Calculated properties

Within ωB97M-V//r²SCAN+rVV10, the reaction Ga(OCH3)3* → Ga vacancy + Ga(OCH3)3(g) at a top Ga atom (originally bonded to 5 F) on GaF3(01-12) at its fivefold site (2.01 nm² cell) (remark: not checked against measurements; a state may be metastable) is found to have a desorption energy of the volatile etch product of 4.93 eV.
The reaction Al(OCH3)2* + F* → Al vacancy + AlF(OCH3)2(g) at a top Al atom (originally bonded to 2 O and 2 F) on a-Al2O3 with 7.2 F/nm² (1.11 nm² cell) was studied in rev-vdW-DF2//r²SCAN+rVV10 (remark: not checked against measurements; one patch of a glass that a learned potential made; the surface is metastable, as it has a lower form), where its desorption energy of the volatile etch product equals 3.16 eV.
Within HSE06-D3(BJ)//r²SCAN+rVV10, the reaction ZnCl2(CH3CN)* + 2 H* (on O) → Zn vacancy holding 2 H + ZnCl2(CH3CN)(g) at a top Zn atom (originally bonded to 3 O) on bare wurtzite ZnO(10-10) (1.34 nm² cell) (remark: not checked against measurements; a state may be metastable) is found to have a desorption energy of the volatile etch product of 3.28 eV.
Within ωB97M-V//r²SCAN+rVV10, the reaction HfH3* + F* → Hf vacancy + HfH3F(g) at a top Hf atom (originally bonded to 6 F) on amorphous HfF4 (1.39 nm² cell) (remark: not checked against measurements; includes a rearrangement of the surface; one site of one small amorphous model) is found to have a desorption energy of the volatile etch product of 3.56 eV.
The reaction Al(acnac)* + 2 F* → Al vacancy + AlF2(acnac)(g) (acnac = 4-iminopent-2-en-2-olate) at a top Al atom (originally bonded to 5 F) on α-AlF3(01-12), five-coordinated site (1.92 nm² cell) was studied in HSE06-D3(BJ)//r²SCAN+rVV10 (remark: not checked against measurements), where its desorption energy of the volatile etch product equals 5.14 eV.
Within r²SCAN+rVV10, the reaction MgH* + Cl* → Mg vacancy + MgHCl(g) at a top Mg atom (originally bonded to 5 Cl) on MgCl2(10-14) (1.56 nm² cell) (remark: not checked against measurements) is found to have a desorption energy of the volatile etch product of 2.98 eV.
The reaction Hf(OCH3)* + 3 F* → Hf vacancy + HfF3(OCH3)(g) at a top Hf atom (originally bonded to 5 F and 1 O) on amorphous HfO2 with 6.7 F per nm² (1.19 nm² cell) was studied in HSE06-D3(BJ)//r²SCAN+rVV10 (remark: not checked against measurements; one patch of a glass that a learned potential made; the surface is metastable, as it has a lower form), where its desorption energy of the volatile etch product equals 4.32 eV.
Within r²SCAN+rVV10, the reaction Zr(Me2amd)* + 3 F* → Zr vacancy + ZrF3(Me2amd)(g) (Me2amd = N,N'-dimethylacetamidinate) at a top Zr atom (originally bonded to 6 F) on β-ZrF4 (100) surface (1.54 nm² cell) (remark: not checked against measurements) is found to have a desorption energy of the volatile etch product of 4.08 eV.